DFT results

Co2IrMo (P4/mmm), neutral Co-on-Mo antisite defect, 32-atom cell, from the pure elements
functional: r2SCAN+rVV10
remark: doubtful: it includes the strain energy of another functional's geometry
E_f: 0.27 eV

Ti4ZrHfN6 (P3m1), neutral N vacancy (site 2 of 6), 48-atom cell, from the pure elements
functional: MACE-MPA-0 (machine-learned potential)
E_f: 3.02 eV

ZrHf5N4O6 (Cm), neutral Hf vacancy (site 3 of 5), 32-atom cell, from the pure elements
functional: PBEsol
E_f: 13.54 eV

V3TaTe8 (P-6m2), neutral vanadium self-interstitial, 36-atom cell, from the pure elements
functional: r2SCAN+D3(BJ)
remark: doubtful: it includes the strain energy of another functional's geometry
E_f: -0.43 eV

MoNbTa2Se8 (Imm2), neutral Se vacancy (site 4 of 4), 24-atom cell, from the pure elements
functional: rVV10
E_f: 2.68 eV

Ba3SnN (P63/mmc), neutral Sn vacancy, 30-atom cell, from the pure elements
functional: optPBE-vdW
remark: doubtful: it includes the strain energy of another functional's geometry
E_f: 1.21 eV

BeZnTe2 (Cm), neutral Te vacancy (site 3 of 4), 32-atom cell, from the pure elements
functional: TM
remark: doubtful: it includes the strain energy of another functional's geometry
E_f: 3.33 eV

SnLi2GeS4 (Cm), neutral Ge vacancy, 32-atom cell, from the pure elements
functional: PBEsol
E_f: 3.63 eV

NiCoRuV (Pmmm), neutral Co-on-Ru antisite defect, 32-atom cell, from the pure elements
functional: r2SCAN
remark: doubtful
E_f: 0.18 eV

Ga6InAs7 (R3m), neutral As vacancy (site 6 of 7), 42-atom cell, from the pure elements
functional: PBEsol
remark: doubtful: it relaxed to a cell whose proportions differ from the given one's by over 8%
E_f: 2.93 eV

ordered AlP0.4Sb0.6 (I-4m2), neutral Al-on-Sb antisite defect (site 2 of 2), 50-atom cell, from the pure elements
functional: PET-OMat-S (machine-learned potential)
E_f: 2.26 eV

SnNi4U (F-43m), neutral Ni-on-Sn antisite defect, 24-atom cell, from the pure elements
functional: r2SCAN
remark: doubtful
E_f: -0.20 eV

Al4Ni2PtRu (P4mm), neutral Pt vacancy, 32-atom cell, from the pure elements
functional: r2SCAN
E_f: 1.78 eV

CsAuTe (Pmma), neutral Cs-on-Au antisite, 24-atom cell, from the pure elements
functional: HSE06
E_f: -0.21 eV

Pd5Pt2 (C2/m), neutral Pd vacancy (next to 6 Pd and 6 Pt), 28-atom cell, Pd-rich
functional: PET-OMAD-S (machine-learned potential)
E_f: 1.35 eV

NbPd5Al (P4/mmm), neutral Al vacancy, 28-atom cell, from the pure elements
functional: SG4
remark: doubtful: it includes the strain energy of another functional's geometry
E_f: 2.78 eV